Crystal; Space group; Case; Functional; Result
rutile cobalt(II) fluoride; -; (110)-oriented surface, F termination above Co2F2, from the bulk band edges; HSE06; electron affinity (EA) 3.07 eV
triclinic Ag3 F12 Sb1; P-1, triclinic; (001)-oriented surface, a half layer of F termination above F and F; r2SCAN; work function 7.86 eV